DFT results

* amorphous Ga2O3, O atom (neighbours Ga at 1.85 Å (which has 4 O), Ga at 1.89 Å (5 O), Ga at 2.04 Å (5 O); 2.37 Å from the defect) at an O vacancy (charge +2; the missing O was bonded to 3 Ga; nearest metals Ga at 2.1 Å, Ga at 2.1 Å, Ga at 2.3 Å, Ga at 2.7 Å and Ga at 3.1 Å): HSE06 on r²SCAN geometries (remark: such values missed their lab check; a learned potential made the glass) ¹⁷O C_Q 6.79 MHz, electric-field-gradient (EFG) asymmetry η 0.40
* hydroxylated (101) surface of α-cristobalite SiO2, 4.9 OH nm⁻², all single silanols, reaction O-AlEt2* → O-Al(CH2CH2)* + C2H6 (hydrogen transfer between ligands; following O-H* + AlEt3 → O-AlEt2* + C2H6; the grafted Al is bonded to one O and one OH of the surface), cell cross-section 1.63 nm² parallel to the surface: transition-state theory on HSE06-D3(BJ)//r²SCAN+rVV10 (remark: not checked against measurements; a lower path may exist) log10[k(100 °C)/s⁻¹] -26.5, log10[k(200 °C)/s⁻¹] -18.1, log10[k(300 °C)/s⁻¹] -12.7, log10[k(400 °C)/s⁻¹] -8.8
* Mo(110) with Mn in a quarter of its top layer: RPBE (remark: the added element's arrangement is assumed) work function Φ 4.33 eV
* deprotonation of [MoO2Cl2(H2O)2] to [MoO2Cl2(OH)(H2O)]⁻ and H⁺ in aqueous solution: r²SCAN-D4/SMD//B3LYP-D4 with 12 explicit outer waters (remark: the same calculation in ωB97M-V/SMD missed its lab check; the method's mean absolute error on like measurements is 2.6 log units) acidity constant pK_a at 25 °C -1.6
* In-Ga-Zn oxide (amorphous, 4:1:1 metal atomic ratio), O atom (bonded to 3 In; to 4 In without the defect; 3.30 Å from the defect) at an O vacancy holding two H (charge +2; as one H on metal and a hydroxyl; the missing O was bonded to 3 In and 1 Ga; nearest metals In at 2.2 Å, In at 2.2 Å, In at 2.3 Å, Ga at 2.4 Å and In at 3.1 Å): HSE06 on r²SCAN geometries (remark: such values missed their lab check; a learned potential made the glass) ¹⁷O C_Q 3.32 MHz
* In-substituted wurtzite AlN (33.3% cation-site substitution), (0001) thin film under -1% biaxial strain, one quasirandom Al32In16N48 supercell: r2SCAN meta-GGA (remark: not checked against measurements) open-circuit longitudinal sound velocity along the c axis 8.61 km/s
* Ir (Fm-3m), free-standing 1.16 nm thick (100) film, 6 atomic layers, with 6.7 N atoms/nm² adsorbed in an ordered layer on the top face: PBEsol on rescaled r²SCAN geometries (remark: not checked against measurements) surface binding energy per adsorbed N atom with respect to ½ N2 (negative if favourable, not ZPE-corrected) -0.22 eV
* monoclinic As2Se3 (P2_1/c), C_As defect, Wyckoff position 4e, coordinated by 3 Se at 2.42 Å on average: HSE06 hybrid DFT (remark: not checked against measurements) ZPL position for hole capture by a center of charge -1 1.49 eV, relaxation energy E_rel (hole capture, initial charge -1) 0.20 eV, ⟨ħω⟩ (h⁺ capture, initial q = -1) 36 meV, classical hole capture barrier (q = -1) 2.12 eV, E_em (radiative h⁺ capture, initial charge -1) 1.29 eV, full width at half maximum of the emission band at 300 K for hole capture at charge -1 0.26 eV
* ZB InP, P_i defect, charge +2, spin 1/2, about C3v symmetry, nucleus: P with 3 P at 2.34 Å and 3 In at 2.91 Å, part of the defect and with the most spin: PBEsol on HSE06 geometries (remark: this charge is never the stable one) net unpaired spin inside the atomic Voronoi polyhedron 0.438 electrons
* monoclinic HfO2, C_O defect, charge +3, spin 1/2, on the O site with 3 Hf at a mean 2.08 Å, about C1 symmetry, nucleus: O with 1 C at 1.40 Å and 3 Hf at 2.19 to 2.60 Å, 1.4 Å from the atom with the most spin: HSE06 hybrid DFT ¹⁷O isotropic hyperfine coupling constant -10.5 MHz, ¹⁷O axial hyperfine parameter b with A∥ = a + 2b -15.6 MHz, ¹⁷O quadrupole coupling constant -7.96 MHz, EFG asymmetry (V_xx − V_yy)/V_zz 0.63, net unpaired spin inside the atomic Voronoi polyhedron 0.095 electrons, PAW-sphere s spin population of the atom 0.002 electrons
* gas-phase dissociative ionization e⁻ + WMe6 → WMe5⁺ + CH3 + 2 e⁻: PBE0-D3(BJ)//ωB97X-D3(BJ) (remark: not checked against measurements) thermochemical threshold E_th(0 K) 7.89 eV
* In-Ga-Zn oxide (amorphous, 2:2:1 metal atomic ratio), O atom (bonded to 1 In, 1 Ga and 1 Zn at 1.89 to 2.12 Å) (the lower in coupling of 2 such), non-defective cell, melt-quench realization 6: r²SCAN with semicore states (remark: such values missed their lab check; a learned potential made the glass) ¹⁷O C_Q 5.57 MHz